First-principles data

| formula | symmetry | case | method | remark | result |
|---|---|---|---|---|---|
| amorphous In-Ga-Zn oxide (In:Ga:Zn = 1:3:6) | - | O atom (neighbours Zn at 1.87 Å (which has 4 O), Zn at 1.97 Å (4 O), Zn at 2.03 Å (4 O), In at 2.23 Å (5 O); 3.72 Å from the defect) at an O vacancy (charge +2; the missing O was bonded to 1 In and 3 Zn; nearest metals Zn at 2.0 Å, Zn at 2.0 Å, In at 2.4 Å, Zn at 2.5 Å and Zn at 2.9 Å) | r2SCAN meta-GGA | not checked against measurements; a learned potential made the glass; without the cell's charged background, about 0.2 eV higher per unit of positive charge; with the core hole its sign may differ | O 1s binding energy shift in the initial-state approximation, relative to the O mean in the pristine film 0.30 eV; initial-state ΔBE(O 1s) vs. the same atom without the defect 0.78 eV |
| a-InGaZnO (In:Ga:Zn = 1:1:2) | - | H atom (of a hydroxyl; nearest O at 0.966 and 2.97 Å; its O has Zn at 2.04 Å (which has 4 O), Zn at 2.07 Å (4 O), In at 2.36 Å (5 O)) at an O vacancy holding two H (charge +2; as one H on metal and a hydroxyl; the missing O was bonded to 1 In, 1 Ga and 2 Zn; nearest metals Zn at 2.0 Å, Zn at 2.0 Å, In at 2.2 Å, Ga at 2.4 Å and Zn at 3.4 Å) | r2SCAN meta-GGA | such values missed their lab check, which had only other elements; a learned potential made the glass | ²H quadrupole coupling constant C_Q 0.306 MHz; ηQ 0.01 |
| molybdenum | Im-3m, no. 229 | Mg randomly substituted for Mo, 6.0 per 100 lattice sites | LDA on PBEsol geometries | - | Fermi-level DOS per atom 0.57 states/(eV atom) |
| aqueous peracetic acid with HF oxidizing the Ge-Ge bond of the germanium model cluster Ge(GeH3)2(OH)-GeH3 | - | 3 further explicit waters, etchant at 1 mol/L, its parts already together, multistep oxidation | LC-ωPBE-D3(BJ)/SMD//B3LYP-D4 | this method missed its lab check; no saddle was found, so a constrained structure stands in for it | Gibbs free energy of the first transition state (Ge-O bond formation and H transfer) relative to the separated reactants at 25 °C 46.4 kJ/mol |
| a single Co adatom on Ir(111) under 3% of biaxial tension | - | - | r²SCAN+rVV10 | not checked against measurements | hopping barrier along the easiest diffusion direction 0.272 eV |
| bare monoclinic HfO2(001) | - | ordered monolayer of the sulfonic acid C6H6O3S (R-SO3H → RSO3* + H*, R = phenyl, H* on a surface anion), 3.79 molecules per nm², 2 per cell | r²SCAN+rVV10 on rev-vdW-DF2 geometries | not checked against measurements; the surface may rebuild to a lower form | monolayer formation energy per molecule from the uncoated substrate and the vapor (negative values favorable) -3.29 eV |
| amorphous In2O3 | - | In atom (bonded to 5 O; 3.18 Å from the defect) at interstitial H (charge -1; as a hydroxyl; nearest metals In at 2.6 Å, In at 2.7 Å, In at 2.9 Å, In at 3.2 Å and In at 3.2 Å) | r2SCAN meta-GGA | not checked against measurements; a learned potential made the glass; metals trap two of the electrons, and in HSE06 such forms are almost never as stable as charge +1; includes a lasting rearrangement of the glass; without the cell's charged background, about 0.2 eV higher per unit of positive charge; with the core hole its sign may differ | In 1s binding energy shift in the initial-state approximation, relative to the In mean in the pristine film -0.16 eV; initial-state ΔBE(In 1s) vs. the same atom without the defect 0.28 eV |
| zirconium(IV) carbide | Fm-3m, no. 225 | solute W atoms, rich limits set by the pure elements or spontaneous vacancies, ignoring other compounds | RPBE on r²SCAN geometries | the same calculation in r2SCAN missed its lab check; this route is in doubt | activation energy for Zr-vacancy-mediated diffusion at equilibrium under Zr-rich conditions, referenced to the most stable site 11.53 eV; equilibrium activation energy Q for diffusion via Zr vacancies in the C-rich limit, measured from its lowest-energy site 10.65 eV |